compound, symmetry, system, theory, remark, result
Fe-Ir-Rh compound FeIr2Rh, "I-4m2, no. 119", "(100)-oriented surface, 5.6 Å film", PBEsol+DMFT, -, largest lasting moment of a d shell in the paramagnet 2.717 μB; largest instantaneous moment of a d shell 2.904 μB
Hg-Mo-Ir compound HgMoIr2, "P4/mmm, no. 123", -, PBEsol+DMFT, -, largest lasting moment of a d shell in the paramagnet 0.098 μB; largest instantaneous moment of a d shell 1.752 μB; mass enhancement of the quasiparticles 1.042
Ti2TaCo8Al, Pmm2, "Zr substituting for Ti (next to 2 Al, 12 Co and 2 Ti), 1 in 4", PBEsol+DMFT, -, largest lasting moment of a d shell in the paramagnet 0.325 μB; largest instantaneous moment of a d shell 1.629 μB
Fe-Pd-Zn compound FePd6Zn5, "C2/m, no. 12", -, PBEsol+DMFT, -, largest lasting moment of a d shell in the paramagnet 2.744 μB; largest instantaneous moment of a d shell 2.847 μB
Ir-Co compound IrCo, "P-3m1, no. 164", "(10-10)-oriented surface, 9.2 Å film", PBEsol+DMFT, -, largest lasting moment of a d shell in the paramagnet 1.228 μB; largest instantaneous moment of a d shell 1.772 μB; mass enhancement of the quasiparticles 2.200
lead iron hafnium oxide (PbFe2HfO6), "Amm2, no. 38", -, PBEsol+DMFT, not the ground state, largest lasting moment of a d shell in the paramagnet 4.685 μB; largest instantaneous moment of a d shell 4.715 μB
TaCrGaC, P-3m1, "Si substituting for C (next to 6 Cr), 1 in 8", PBEsol+DMFT, doubtful: the result may owe much to the strain of another method's geometry, largest lasting moment of a d shell in the paramagnet 0.953 μB; largest instantaneous moment of a d shell 2.236 μB
L10 PtCo, "P4/mmm, no. 123", -, PBEsol+DMFT, -, largest lasting moment of a d shell in the paramagnet 1.234 μB; largest instantaneous moment of a d shell 1.786 μB
Ta-Co-Al compound TaCo2Al, "Fm-3m, no. 225", -, PBEsol+DMFT, -, largest lasting moment of a d shell in the paramagnet 0.491 μB; largest instantaneous moment of a d shell 1.455 μB
Fe3ZnC, Pm-3m, "neutral Zn vacancy, 35-atom cell", PBEsol+DMFT, -, largest lasting moment of a d shell in the paramagnet 1.442 μB; largest instantaneous moment of a d shell 2.149 μB
lanthanum zinc chromium oxide (La2ZnCrO6), "R-3, no. 148", "gallium incorporated on the zinc sublattice, 1 in 4", PBEsol+DMFT, -, largest lasting moment of a d shell in the paramagnet 2.884 μB; largest instantaneous moment of a d shell 3.065 μB
triiron silicide, "Fm-3m, no. 225", -, PBEsol+DMFT, -, largest lasting moment of a d shell in the paramagnet 2.354 μB; largest instantaneous moment of a d shell 2.617 μB
Y2MnFe3Ge4, C222, -, PBEsol+DMFT, -, largest lasting moment of a d shell in the paramagnet 2.353 μB; largest instantaneous moment of a d shell 2.833 μB
cubic MoBaO3, -, "arsenic incorporated on the oxygen sublattice, 1 in 24", PBEsol+DMFT, -, largest lasting moment of a d shell in the paramagnet 0.974 μB; largest instantaneous moment of a d shell 1.946 μB
niobium tungsten selenide (Nb2WSe6), "C2/m, no. 12", -, PBEsol+DMFT, -, largest lasting moment of a d shell in the paramagnet 0.058 μB; largest instantaneous moment of a d shell 1.690 μB; mass enhancement of the quasiparticles 1.043
cobalt orthotitanate, "Imma, no. 74", "tantalum incorporated on the titanium sublattice, 1 in 4", PBEsol+DMFT, not the ground state, largest lasting moment of a d shell in the paramagnet 2.866 μB; largest instantaneous moment of a d shell 2.892 μB
Fe-Ni compound Fe2Ni, "Pnma, no. 62", "(001)-oriented surface, 11.3 Å film", PBEsol+DMFT, -, largest lasting moment of a d shell in the paramagnet 2.714 μB; largest instantaneous moment of a d shell 2.872 μB
cubic strontium titanate, -, "manganese incorporated on the titanium sublattice, 1 in 8", PBEsol+DMFT, -, largest lasting moment of a d shell in the paramagnet 2.942 μB; largest instantaneous moment of a d shell 3.150 μB
Mn-Ni-Sn compound MnNiSn, "P63/mmc, no. 194", -, PBEsol+DMFT, -, largest lasting moment of a d shell in the paramagnet 3.411 μB; largest instantaneous moment of a d shell 3.578 μB
yttrium manganese aluminum silicide (Y3MnAl3Si2), "P-62m, no. 189", -, PBEsol+DMFT, -, largest lasting moment of a d shell in the paramagnet 2.347 μB; largest instantaneous moment of a d shell 2.806 μB
Nb-V-Al compound NbV2Al, "Fm-3m, no. 225", -, PBEsol+DMFT, -, largest lasting moment of a d shell in the paramagnet 0.375 μB; largest instantaneous moment of a d shell 1.968 μB
alpha-chromium, -, -, PBEsol+DMFT, -, largest lasting moment of a d shell in the paramagnet 0.122 μB; largest instantaneous moment of a d shell 1.935 μB
molybdenum pentafluoride, "C2/c, no. 15", -, PBEsol+DMFT, -, largest lasting moment of a d shell in the paramagnet 0.913 μB; largest instantaneous moment of a d shell 1.505 μB
strontium titanium oxide (Sr2Ti2O5), "P4/mmm, no. 123", "neutral vacancy on the strontium sublattice (8-fold site), 36-atom cell", PBEsol+DMFT, -, largest lasting moment of a d shell in the paramagnet 0.189 μB; largest instantaneous moment of a d shell 1.291 μB